## Bi1 Ni1 O3 (space group #161), -0.8% equibiaxial strain in (0001)
PBEsol results
V/N: 11.0 Å³/atom

## zinc blende MgTe
PBE results
remark: without LO-TO splitting
highest Γ-point phonon frequency: 230 cm^-1
observed: MgTe (phase not stated): zone-centre TO phonon = 235 cm⁻¹ (300 K, Raman spectroscopy)

## ZrSSe (space group P3m1)
optB88-vdW results
G_VRH: 23.74 GPa
aggregate Young's modulus Y (VRH): 58.63 GPa
elastic stiffness c11: 123.7 GPa
elastic stiffness c12: 26.93 GPa
elastic stiffness c13: 10.85 GPa

## S2 Se1 Zn3 (space group #44), -3% (010) biaxial strain, out-of-plane dimension fixed
Stillinger-Weber (force field) results
energy relative to the unstrained structure: 23.44 meV per atom
average in-plane stress (σxx + σyy)/2 (tensile > 0): -6.711 GPa